According to DFT-r2SCAN, WC (P-6m2) (WC-type structure, in hydrostatic tension) has a triaxial modulus 3B (three times the bulk modulus) of 1211 GPa.